α-quartz SiO2 in P3_221, V_{O}–V_{O}, charge +1, spin 1/2, about C1 symmetry, nucleus: Si with 2 O at 1.64 Å and 1 Si at 2.41 Å, with the most spin by DD-PBE0 on HSE06 geometries (remark: this charge is never the stable one) -> spin density integrated over the atom's Voronoi cell 0.662 electrons
diamond cubic Si, Au_{Si} center, charge +1, spin 1, about Cs symmetry, nucleus: Si with 3 Si at 2.34 to 2.35 Å and 1 Au at 2.44 Å, 2.44 Å from the atom with the most spin by r2SCAN on HSE06 geometries (remark: the ground state is unsure) -> spin density integrated over the atom's Voronoi cell 0.262 electrons
monoclinic HfO2, Al_{Hf}–N_{O}, charge +3, spin 1/2, on the O site with 3 Hf at a mean 2.08 Å, about C1 symmetry, nucleus: Hf with 7 O at 2.02 to 2.38 Å, 3.36 Å from the atom with the most spin by DD-PBE0 on HSE06 geometries -> spin density integrated over the atom's Voronoi cell 0.004 electrons
4H-SiC, Co_{i} center, 4H polytype, charge 0, spin 1/2, about Cs symmetry, nucleus: Si with 4 C at 1.87 to 1.99 Å and 1 Co at 2.22 Å, 2.22 Å from the atom with the most spin, mean of 2 alike by HSE06 hybrid DFT (remark: this charge is never the stable one) -> spin density integrated over the atom's Voronoi cell 0.005 electrons, PAW-sphere p spin population of the atom 0.008 electrons